Computed values

formula	symmetry	functional	result	lab value
K3DyAs2S8	C2/c	r2SCAN+rVV10	nearest-neighbour bond length d(As–S) 2.13 Å; nearest-neighbour bond length d(Dy–S) 2.76 Å; nearest-neighbour bond length d(K–S) 3.12 Å	-
Hg2Ta2O7 pyrochlore	-	HSE06	calculated bandgap 2.09 eV	band gap = 1.8 eV (n-type electrode)